First-principles data

r²SCAN predicts that Ta4NiGa in No. 124 has an optical reflectivity R at 450 nm of 51 %, an optical reflectivity R at 550 nm of 55 %, an optical reflectivity R at 633 nm of 57 % and an optical reflectivity R at 650 nm of 56 %.
r²SCAN gives Mg2In8Sn in No. 123 an interband contribution to ε2 at 0.5 eV of 168, an interband contribution to ε2 at 0.75 eV of 102, an interband contribution to ε2 at 1 eV of 89, an interband contribution to ε2 at 1.25 eV of 57, an interband contribution to ε2 at 1.5 eV of 41 and an interband contribution to ε2 at 2 eV of 19.
r²SCAN+rVV10 predicts that K3Y3TiSe8 in R-3m has an average volume of potassium atoms by Bader partitioning of 21.7 Å^3, an average volume of yttrium atoms by Bader partitioning of 15.1 Å^3, an average volume of titanium atoms by Bader partitioning of 10.2 Å^3 and an average volume of selenium atoms by Bader partitioning of 37.9 Å^3.
r²SCAN+rVV10 predicts that K2TlScBr6 in No. 146 has a mean atomic volume of 35.3 Å3/atom.
r²SCAN gives Ag4Zn4Al in No. 139 an electric field gradient Vzz at Al of -0.33 ×10²¹ V/m², a quadrupole asymmetry parameter for aluminum of 0.00, a size of the Al NMR quadrupolar coupling CQ of 1.17 MHz and a highest-frequency Al NQR line of 0.352 MHz.
r²SCAN predicts that Ca2Pd4AuAs3 in P-4m2 has an electric field gradient Vzz at Ca of 0.65 ×10²¹ V/m², a quadrupole asymmetry parameter for calcium of 0.72, a size of the Ca NMR quadrupolar coupling CQ of 0.643 MHz and a highest-frequency Ca NQR line of 0.130 MHz.
r²SCAN+U+rVV10 predicts that Tl2AgCrBr6 in No. 14 has an absolute value of the spin moment μS at the Cr site (SOC included) of 2.96 μ_B.
r²SCAN+rVV10 predicts that Re2OBr8 in No. 2 has an average Bader charge of Re of 1.76 e, an average Bader charge of O of -0.92 e and an average Bader charge of Br of -0.32 e.
r²SCAN predicts that WMnP2 in No. 194 has a total magnetic moment per atom of 0.00 Bohr magnetons per atom.
r²SCAN predicts that Rh5Zn in No. 12 has an optical reflectivity R at 450 nm of 68 %, an optical reflectivity R at 550 nm of 75 %, an optical reflectivity R at 633 nm of 78 % and an optical reflectivity R at 650 nm of 79 %.
r²SCAN gives ZnIn2S4 (indium zinc sulfide) in No. 121 an E(VB) − E(VB−1) of 0.00 eV.
r²SCAN gives Sr2Pd4GeBi3 in No. 115 a L* of 75, a CIELAB a* (+ red, − green) of 11, a CIELAB b* (+ yellow, − blue) of 23 and a C*ab of 26.